DFT results

Calculations on GeOS (Cmc21) with r2SCAN+rVV10 yield an E_f of -1.1 eV atom⁻¹.
Calculations on CsNbSe2S (#36) with r2SCAN+rVV10 yield an E_f of -1.2 eV atom⁻¹.
With vdW-DF3-opt2, we obtain for BiTe2 (#164) an E_f of -0.1 eV atom⁻¹.
Calculations on Li4Zn7Ge3P10 (#5) with r2SCAN+rVV10 yield an E_f of -0.4 eV atom⁻¹.